Calculated properties

formula & space group & system & functional & remark & result \\
\hline
GeSe glass & - & reaction Ge-Ge + H2O → Ge-OH + H-Ge of one molecule with one Ge-Ge bond, bond with the minimum transition-state energy among those sampled & r2SCAN on r2SCAN+rVV10 geometries & barely checked against measurements; a learned potential made the glass; probably about 0.2 eV too low, to judge by coupled cluster on molecules & E_act with respect to the molecule's most favorable state next to the bond 0.49 eV \\
gas-phase dissociation Y(NMe2)2(OH) → Y(NMe2)2 + OH & - & - & r2SCAN-D4//ωB97X-D3(BJ) & not checked against measurements & bond dissociation energy at 0 K 5.19 eV \\
fluorinated ZnO(101̄0) in the wurtzite structure, 11.9×10¹⁴ F/cm² & - & ligand transfer F* + SiI(CH3)3 → I* + SiF(CH3)3, which hands I to a top Zn atom (originally bonded to 4 F and 1 O), 1.34 nm² slab cell & r2SCAN+rVV10 & this method missed its lab check on barriers; a higher saddle may lie on the way; a more strongly bound state lies off this path; the surface is metastable, as it has a lower form & largest cumulative energy rise from any state to a later one on the reaction and desorption pathway 0.58 eV \\
ordered Mg₀.₇₅Cd₀.₂₅Te & P4̄3m & Na on the Mg site (Na_Mg), alloy with ordered site occupancies & r2SCAN+rVV10 & - & nearest-neighbor Na-Te distance (charge state 0) 2.93 Å; distance of the Na atom from the lattice site, charge 0 0.12 Å \\
AlClI₃* → AlI₃* + Cl* on D0₂₃-ZrAl₃(110), Al-terminated & - & - & RPBE//rev-vdW-DF2 & this method puts whole depositions too far uphill & reaction energy for separately adsorbed reactants and products -0.93 eV \\
gaseous C6F6 & - & name: hexafluorobenzene & binary-encounter-Bethe (BEB) theory on G0W0 levels//ωB97X-D3(BJ) & not checked against measurements & total EI cross section (100 eV) 16.3 Å²; total EI cross section (200 eV) 14.6 Å²; total EI cross section (500 eV) 9.45 Å²; total EI cross section (1000 eV) 5.98 Å² \\
vacant As site near the interface of Al₂O₃ with As-terminated In₀.₅Ga₀.₅As(001) & - & 9.7 Å deep in In₀.₅Ga₀.₅As, measured from interface 1 (upper As-terminated (001) face of In₀.₅Ga₀.₅As against Al₂O₃), 2 Ga + 2 In neighbours & HSE06 hybrid DFT & one site in one model & M_tot (spin) for charge state -2 1 Bohr magnetons; closest Ga···In approach across the vacancy at charge state -2 2.77 Å; largest atomic Hirshfeld spin population, on In, charge state -2 0.17 Bohr magnetons \\
alpha-quartz SiO2 & P3221 & Re on Si's site, charge 0, spin 1/2, about C2 symmetry, nucleus: Si with 4 O at 1.61 to 1.62 Å, 3.11 Å from the atom with the most spin, mean of 2 alike & r2SCAN on HSE06 geometries & - & net spin within the atom's Voronoi cell 0.006 electrons \\
a Ge dangling bond (backed by two Si and one Ge) near the interface of SiO2 on relaxed Si0.5Ge0.5(001) & - & 0.5 Å into the Si0.5Ge0.5 from interface 2, total charge 0, reaction: Ge• + HCl → Ge-Cl + H & r2SCAN meta-GGA & one path at one site in one model; a route with other bond changes is lower; the released atom ends up bonded, not free; only H's modes are counted; not checked against measurements & ΔE_ZPE‡ (forward, H) -0.130 eV; ZPE correction to Ea,fwd with D in place of H -0.092 eV; zero-point vibrational energy correction to the reverse activation barrier, ordinary hydrogen (¹H) -0.147 eV; zero-point correction to the reverse barrier with deuterium -0.104 eV; zero-point vibrational energy (ZPVE) correction to the energy of reaction, with H 0.016 eV; ZPE(final state) − ZPE(initial state), D isotope 0.012 eV \\
tetragonal (P42/nmc) ZrO2 with N on 1.56% of the anion sites and Cl on 1.56% of the anion sites & - & stress-free, Zr32O62NCl cell & HSE06 hybrid DFT & not checked against measurements; the tetragonal cell is distorted, and is tetragonal only on average & shortest pseudocubic lattice parameter 5.114 Å; bpc (apc ≤ bpc ≤ cpc) 5.129 Å; max(apc, bpc, cpc) 5.233 Å \\
RhSi & Pnma & Mn diffusion by exchange with a vacancy, Rh-substitutional, in a pair with V_Rh, axes chosen so that c > a > b & PBEsol on r2SCAN geometries & not checked against measurements; an upper bound; activation energies built on it missed their lab check & diffusion barrier along [010] 2.85 eV; upper-bound migration barrier for diffusion in the (001) plane 2.98 eV; upper-bound activation energy for migration in three dimensions 3.69 eV; peak energy of the highest impurity–vacancy exchange step, measured from the most strongly bound impurity–vacancy pair 2.44 eV \\
Cl(ads) on Al₃Ti(110) (Al termination, C precoverage 8.6 nm⁻²) & - & slab cell with a surface area of 1.4 nm² & rev-vdW-DF2 & the surface itself rearranges; the layer rearranges into a lower form than its reference; may include a further rebuilding of the surface & d(Cl_ads–Al_surf), shortest 2.32 Å \\
gas-phase dissociation Y(iPr)Cl2⁻ → YCl2⁻ + iPr & - & - & ωB97M-V//ωB97X-D3(BJ) & not checked against measurements & ΔE of dissociation at 0 K 2.01 eV \\
a free-standing (0001) film of 7 cation layers cut from wurtzite (P63mc) GaN & - & 2×2 cell, with 3 × (OH⁻ added on the positive face and H⁺ added on the negative face), doped with 1 Y for Ga per 35 Å² cell, dopants in the outermost cation layer at the polarization's positive face & r2SCAN+rVV10 & not checked against measurements & mean effective co-ordination number of yttrium 5.7; average nearest-neighbor bond length of Y 2.328 Å; average Bader charge of Y 2.19 e; average bond vector change in regions remote from the dopants 0.00 Å \\
wurtzite GaN & - & Tc on Ga's site, charge +2, spin 1, about C3v symmetry, nucleus: Ga with 4 N at 1.94 to 1.96 Å, 5.53 Å from the atom with the most spin, mean of 3 alike & r2SCAN on HSE06 geometries & - & ⁶⁹Ga quadrupolar coupling constant CQ 5.70 MHz; net spin within the atom's Voronoi cell 0.000 electrons \\
free-standing β-Ga₂O₃ (001) slab (C2/m phase) with 5 cation layers & - & indices based on a 12.2 × 3.0 × 5.8 Å unit cell, bare surfaces & r2SCAN+rVV10 & not checked against measurements & average M–O_4c bond length at the higher-vacuum-level surface 2.06 Å; average net Bader charge of O with 4 cation neighbors at the face with the higher E_vac -1.30 e \\
reaction AlH(iPr-amd)* → AlH* + iPr-amd* on Al-terminated Ni2Al3(10-11) & - & iPr-amd: N,N'-diisopropylacetamidinate & optB88-vdW//rev-vdW-DF2 & the same calculation in rev-vdW-DF2 missed its lab check & energy barrier for the surface reaction from the adsorbed initial state 1.32 eV \\
one O atom on free-standing graphene with a four-atom hole (one C and its three neighbours) & - & where it comes down on the surface & r2SCAN+rVV10 & bonds of the sheet break open & distance from the midplane of the sheet 0.00 Å; Bader charge q on the O atom -1.16 e; μ_O (PAW sphere) 0.00 Bohr magnetons; minimum guest-to-sheet oxygen–carbon distance r_min 1.36 Å; maximum displacement of the membrane atoms 0.33 Å; total magnetic moment 0.00 Bohr magnetons \\
GaAs & - & S–Ga defect pair (S_As–Ga_As), charge 0, spin 1/2, about C1 symmetry, nucleus: As with 4 Ga at 2.45 to 2.49 Å, 3.94 Å from the atom with the most spin & PBEsol on HSE06 geometries & sensitive to the k-mesh; the sign means little, as η is near 1 & ⁷⁵As nuclear quadrupole coupling constant -18.6 MHz \\
a-In–Ga–Zn–O with cation ratio In:Ga:Zn = 2:3:1 & - & In atom (bonded to 5 O at 2.05 to 2.23 Å), quenched structure 8, no defects & LAK on r2SCAN geometries & such values missed their lab check, which had only other elements; a learned potential made the glass & ¹¹⁵In C_Q 331 MHz \\
amorphous ternary oxide containing indium and zinc in a mole ratio of 1 to 5 & - & Zn atom (bonded to 3 O; to 4 O without the defect; 2.11 Å from the defect) at an O vacancy (charge 0; the missing O was bonded to 1 In and 3 Zn; nearest metals Zn at 1.3 Å, Zn at 1.5 Å, Zn at 2.1 Å, In at 2.6 Å and In at 3.4 Å) & LAK on r2SCAN geometries & such values missed their lab check; a learned potential made the glass; includes a lasting rearrangement of the glass & C_Q (e²qQ/h) of ⁶⁷Zn 35.2 MHz \\
reaction Al(CH3)2Cl* → Al(CH3)2* + Cl* on Al-terminated θ-CuAl2(001) precovered with 2.2 hfac per nm² & - & 1.83 nm² cell, hfac: hexafluoroacetylacetonate & harmonic transition-state theory on r2SCAN+rVV10//rev-vdW-DF2 & the same calculation in rev-vdW-DF2 missed its lab check on clean surfaces' barriers; the layer rearranges into a lower form than its reference; the layer has a lower arrangement that the search missed; the surface itself rearranges; counts from the reactant's rearranged layer; the top may be too high, as its layer is in a higher form than the reactant's; the search may have missed a lower arrangement of the layer; may be too fast, as any rise to the separated fragments isn't counted & 200 °C forward rate constant, log10(k/s⁻¹) 7.7; 300 °C forward rate constant, log10(k/s⁻¹) 8.6; 400 °C forward rate constant, log10(k/s⁻¹) 9.2 \\
a-In–Ga–Zn–O with cation ratio In:Ga:Zn = 1:2:1 & - & O atom (bonded to 2 Ga and 2 Zn at 1.89 to 2.18 Å), quenched structure 8, no defects & LAK on r2SCAN geometries & such values missed their lab check; a learned potential made the glass & C_Q (e²qQ/h) of ¹⁷O 2.70 MHz \\
4H-SiC & P63mc & P on Si's site next to interstitial O, 4H polytype, charge -1, Cs symmetry, local vibrational mode: the 5th highest of 5, mostly of atoms other than the defect's O and P, in a phonon gap & r2SCAN meta-GGA & - & kinetic energy distribution (KED) fraction for one carbon atom 1.89 Å from the defect's phosphorus 0.55; mode kinetic energy fraction on the defect P 0.07; kinetic energy distribution (KED) fraction for one silicon atom 1.78 Å from the defect's oxygen 0.06; fractional contribution of a nearby carbon atom to the kinetic energy of the mode (greater of 2 such contributions) 0.03; squared amplitude of the normalized mass-weighted eigenvector on a nearby C atom (smaller value of 2 such atoms) 0.02 \\